crystal	case	method	remark	result
CF2 on chlorinated α-Al2O3(0001) whose surface carries 5.1 terminal Cl and 5.1 bridging OH groups per square nanometre	adsorbed without dissociation, 0.73/nm²	rev-vdW-DF2//r²SCAN+rVV10	not checked against measurements; at best metastable, as a reacted form is lower in r2SCAN+rVV10; a bond of the surface opens	adsorption energy E_ads (negative = exothermic) -0.62 eV
MeOH adsorbed on Si(111), with one OH on each top Si atom	adsorbed without dissociation, 0.87/nm²	HSE06-D3//r²SCAN+rVV10	not checked against measurements; an idealized termination	adsorption energy E_ads (negative = exothermic) -0.78 eV
MoCp2Cl2 adsorbed on Mo(110) precovered with 14.3 Al per nm²	simulation cell of 1.75 nm² in the surface plane	rev-vdW-DF2	this method missed its lab check on clean surfaces	E_ads (negative if bound) -1.55 eV
NO adsorbed on chlorinated rutile TiO2(110) with 2.6 terminal and 2.6 bridging Cl per nm²	adsorbed without dissociation, 0.87/nm²	ωB97M-V//r²SCAN+rVV10	not checked against measurements; depends on the slab's thickness	adsorption energy E_ads (negative = exothermic) -0.44 eV
EtOH adsorbed on Ge(110), with one H on each top Ge atom	adsorbed without dissociation, 0.74/nm²	HSE06-D3//r²SCAN+rVV10	not checked against measurements	adsorption energy E_ads (negative = exothermic) -0.26 eV
CH4 adsorption on the bare tetragonal-phase SrTiO3(001) slab, TiO2 termination	adsorbed without dissociation, 0.83/nm²	HSE06-D3//r²SCAN+rVV10	the real surface's reconstruction is left out	adsorption energy E_ads (negative = exothermic) -0.29 eV
ClF3 adsorbed on NH2/NH3-terminated GaN(0001), 3 NH2 and 1 NH3 per 4 top Ga atoms	adsorbed without dissociation, 0.95/nm²	HSE06-D3//r²SCAN+rVV10	not checked against measurements; the slab has an unscreened polarization field; at best metastable, as a reacted form is lower in r2SCAN+rVV10	adsorption energy E_ads (negative = exothermic) -0.65 eV
Al(iPrNC(CH3)NiPr)Cl2 on Al-terminated NiAl(100)	iPr-amd: N,N'-diisopropylacetamidinate	r²SCAN+rVV10//rev-vdW-DF2	the same calculation in rev-vdW-DF2 missed its lab check	E_ads (negative if bound) -2.86 eV; reaction energy of formation from solid aluminum and the gases CH4, NH3, HCl and H2 0.90 eV
dicobalt hexacarbonyl tert-butylacetylene adsorbed on clean Cu(111)	adsorbed without dissociation, 0.67/nm²	vdW-DF2	the same calculation in r2SCAN+rVV10 missed its lab check; partly dissociated, with a bond stretched by over 18%	adsorption energy E_ads (negative = exothermic) 0.24 eV
CF4 adsorbed on Pt(111)	-	RPBE//rev-vdW-DF2	the same calculation in rev-vdW-DF2 missed its lab check	E_ads (negative if bound) 0.09 eV; formation energy (gas-phase references: HF, CH4, H2) 3.07 eV
SiH3N(CH3)2 on the N(CH3)2-modified NiSi2(111) slab (silicon termination, initial N(CH3)2 surface density 3.5 per nm²)	simulation cell of 1.15 nm² in the surface plane	rev-vdW-DF2	this method missed its lab check on clean surfaces	E_ads (negative if bound) -0.47 eV
(CH3)3CNH2 adsorbed on Ir(111) precovered with 3.1 acac per nm²	1.61 nm² cell, acac: acetylacetonate	rev-vdW-DF2	this method missed its lab check on clean surfaces; the layer rearranges into a higher form than its reference, and a lower one may exist; the layer has a lower arrangement that the search missed; the search may have missed a lower arrangement of the layer	E_ads (negative if bound) -0.44 eV
adsorbed N2O on Ru(0001) bearing 1.3 preadsorbed 2,3-dimethylbutadiene (dmbd) molecules per nm²	1.59 nm² cell, dmbd: 2,3-dimethylbutadiene	r²SCAN+rVV10//rev-vdW-DF2	the same calculation in rev-vdW-DF2 missed its lab check on clean surfaces	E_ads (negative if bound) -1.55 eV
adsorbed O2 on β-Si3N4(0001) terminated with 6.0 Cl plus 6.0 NH per nm²	adsorbed without dissociation, 0.67/nm²	ωB97M-V//r²SCAN+rVV10	not checked against measurements	adsorption energy E_ads (negative = exothermic) -0.10 eV
CH3 adsorbed on Al-terminated γ-TiAl(110) precovered with 17.5 F per nm²	1.37 nm² cell	rev-vdW-DF2	this method missed its lab check on clean surfaces; the surface itself rearranges; the layer rearranges into a lower form than its reference; the layer has a lower arrangement that the search missed; the search may have missed a lower arrangement of the layer; may include a further rebuilding of the surface	E_ads (negative if bound) -2.53 eV; change in E_ads with respect to the pristine surface (positive = less strongly bound) -0.66 eV
MoBr4 adsorbed on Si-terminated Mo3Si(110) precovered with 17.7 Si per nm²	1.35 nm² cell	optB88-vdW//rev-vdW-DF2	the same calculation in rev-vdW-DF2 missed its lab check on clean surfaces; the surface itself rearranges; the search may have missed a lower arrangement of the layer	E_ads (negative if bound) -2.79 eV
Cl(ads) on CoSi(100) with Co/Si termination and 15.4 H(ads) per nm² already present	simulation cell of 1.17 nm² in the surface plane	optB88-vdW//rev-vdW-DF2	the same calculation in rev-vdW-DF2 missed its lab check on clean surfaces	E_ads (negative if bound) -2.87 eV; change in E_ads with respect to the pristine surface (positive = less strongly bound) 0.54 eV
SiCl4 adsorbed on Ni-terminated δ-Ni2Si(100) (axes b < a < c) precovered with 13.4 Si per nm²	1.05 nm² cell	optB88-vdW//rev-vdW-DF2	the same calculation in rev-vdW-DF2 missed its lab check on clean surfaces	E_ads (negative if bound) -0.55 eV
adsorbed SiH3N(CH3)2 on the Si-terminated (10-12) surface of NbSi2 at a preadsorbed Si coverage of 13.7 atoms nm⁻²	simulation cell of 1.53 nm² in the surface plane	RPBE//rev-vdW-DF2	the same calculation in rev-vdW-DF2 missed its lab check on clean surfaces; the surface itself rearranges; the layer has a lower arrangement that the search missed	E_ads (negative if bound) 0.04 eV
WCl5 adsorption on chlorinated monoclinic HfO2(-111) bearing 2.3 μ1-Cl and 6.9 μ2-Cl per nm²	adsorbed without dissociation, 0.76/nm²	r²SCAN+rVV10	not checked against measurements	adsorption energy E_ads (negative = exothermic) -0.65 eV
single I atom bound to the Si-terminated tetragonal MoSi2(112) slab already carrying 6.5 Br adatoms per nm²	simulation cell of 1.24 nm² in the surface plane	rev-vdW-DF2	this method missed its lab check on clean surfaces; the surface itself rearranges; the layer has a lower arrangement that the search missed	E_ads (negative if bound) -2.26 eV; change in E_ads with respect to the pristine surface (positive = less strongly bound) 0.45 eV
Ni(dmap)2 adsorbed on Ni/Si-terminated NiSi(111) precovered with 5.2 Cl per nm²	1.54 nm² cell, dmap: 1-dimethylamino-2-propoxide	optB88-vdW//rev-vdW-DF2	the same calculation in rev-vdW-DF2 missed its lab check on clean surfaces; the layer rearranges into a higher form than its reference, and a lower one may exist; the search may have missed a lower arrangement of the layer	E_ads (negative if bound) -2.96 eV
CH3CH2CH2CH3 on the Co/Si-terminated (110) surface of CoSi2	-	RPBE//rev-vdW-DF2	the same calculation in rev-vdW-DF2 missed its lab check	E_ads (negative if bound) 0.21 eV; formation energy (reference species: CH4(g), H2(g)) 2.59 eV
I adsorbed as a single atom on θ-CuAl2(001), Al-terminated, precovered with 19.2 H per square nanometre	simulation cell of 1.46 nm² in the surface plane	rev-vdW-DF2	this method missed its lab check on clean surfaces; the layer rearranges into a higher form than its reference, and a lower one may exist	E_ads (negative if bound) -2.61 eV; change in E_ads with respect to the pristine surface (positive = less strongly bound) 0.24 eV
AlH2Cl on η2-CuAl(001), Al/Cu termination, axes chosen so that b < c < a	-	rev-vdW-DF2	this method missed its lab check	E_ads (negative if bound) -2.10 eV; E_f [reference phases: Al(s), HCl(g), H2(g)] -2.28 eV
atomic Cl adsorbed on Si-terminated PtSi(011) (axes b < a < c) precovered with 5.1 F per nm²	1.58 nm² cell	optB88-vdW//rev-vdW-DF2	the same calculation in rev-vdW-DF2 missed its lab check on clean surfaces; the surface itself rearranges; the layer rearranges into a higher form than its reference, and a lower one may exist	E_ads (negative if bound) -2.92 eV; change in E_ads with respect to the pristine surface (positive = less strongly bound) 0.87 eV
CH2CNH on the Al/Ru-terminated (110) surface of RuAl	-	r²SCAN+rVV10//rev-vdW-DF2	the same calculation in rev-vdW-DF2 missed its lab check; the slab's lower magnetic state isn't used	E_ads (negative if bound) -2.86 eV; formation energy (gas-phase references: CH4, NH3, H2) 1.92 eV
Al(iPr-amd)(CH3)2 adsorbed on Co(0001)	iPr-amd: N,N'-diisopropylacetamidinate	RPBE//rev-vdW-DF2	the same calculation in rev-vdW-DF2 missed its lab check; some starts fell apart, so it may be short-lived	E_ads (negative if bound) 0.55 eV; E_form using solid Al and CH4, NH3 and H2 gases as references 9.15 eV
Ru(EtCp)2 adsorbed on hydroxylated β-Ga2O3(010), with 5.8 terminal OH and 5.8 bridging OH per nm²	adsorbed without dissociation, 0.73/nm²	rev-vdW-DF2//r²SCAN+rVV10	not checked against measurements	adsorption energy E_ads (negative = exothermic) -0.87 eV
N2 on the unhydroxylated clean wz-ZnO(10-10) surface	adsorbed without dissociation, 0.75/nm²	RPBE-D3//r²SCAN+rVV10	-	adsorption energy E_ads (negative = exothermic) -0.19 eV
CH3 adsorbed on the Si-terminated (112) surface of tetragonal WSi2 precovered with Si at 14.5 nm⁻²	simulation cell of 1.24 nm² in the surface plane	RPBE//rev-vdW-DF2	the same calculation in rev-vdW-DF2 missed its lab check on clean surfaces; the surface itself rearranges; an adsorbed state may be short-lived; the search may have missed a lower arrangement of the layer	E_ads (negative if bound) -2.69 eV; change in E_ads with respect to the pristine surface (positive = less strongly bound) -0.15 eV
C2H4/θ-TaN(0001), bare Ta termination	adsorbed without dissociation, 1.12/nm²	r²SCAN+rVV10	this method missed its lab check; the surface is metastable, as it has a lower form	adsorption energy E_ads (negative = exothermic) -2.92 eV